DFT results

| Formula | Symmetry | Case | Method | Remark | Result |
|---|---|---|---|---|---|
| HoZr3Ir2 | Pmc21 | (010) surface | RPBE | - | E<sub>ads</sub>(O) from RPBE -3.17 eV |
| ScPd<sub>5</sub>Sn(112) surface | P4/mmm, tetragonal | slab: large | RPBE | - | E<sub>ads</sub>(O) from RPBE 0.23 eV; RPBE adsorption energy of OH -0.54 eV; RPBE adsorption energy difference ΔE_O − ΔE_OH 0.77 eV |
| MgPt<sub>5</sub>As(112) surface | P4/mmm, tetragonal | slab: large | RPBE | - | E<sub>ads</sub>(O) from RPBE 0.911 eV |
| SrZn<sub>11</sub>(210) surface | I4<sub>1</sub>/amd, tetragonal | - | RPBE | relaxed again to a volume 9% larger than its try's | E<sub>ads</sub>(O) from RPBE -0.33 eV; RPBE adsorption energy of CO -0.28 eV; RPBE adsorption energy difference ΔE_O − ΔE_CO -0.05 eV |